{"compound": "HgAs2", "space_group": "P-3m1", "system": "(10-11) slab, 8.4 Å thick layer", "method": "DFT-PBEsol", "remark": "doubtful", "work function [eV]": 4.6}
{"compound": "Co2AgSn4", "space_group": "R-3m", "system": "(10-11) slab, 7.1 Å thick layer", "method": "r²SCAN+rVV10", "work function [eV]": 4.5}
{"compound": "VPd2Au", "space_group": "R3m", "system": "(11-20) slab, 6.9 Å thick layer", "method": "DFT-PBEsol", "work function [eV]": 4.7}
{"compound": "HfSbS4", "space_group": "C2/m", "system": "sheet, 1 layer", "method": "rVV10", "remark": "doubtful", "work function [eV]": 6.2}
{"compound": "Y3Te2Se", "space_group": "I4/mmm", "system": "(110) surface, 11.8 Å film", "method": "r²SCAN+SOC", "work function [eV]": 3.0}
{"compound": "Pt2AuAg8", "space_group": "C2/m", "system": "(001) slab, 6.1 Å thick layer", "method": "hybrid DFT (HSE06)", "work function [eV]": 4.4}
{"compound": "Ca2LaAg2Ge2", "system": "thin (11-20)-oriented layer, around 11 Å in thickness, indices relative to the ordered structure's axes, outermost Ag exchanged for Au", "method": "HSEsol", "work function [eV]": 3.3}
{"compound": "Rh4CuAl5", "space_group": "P4/mmm", "system": "(101) surface, 11.6 Å film", "method": "optB88-vdW", "work function [eV]": 3.9}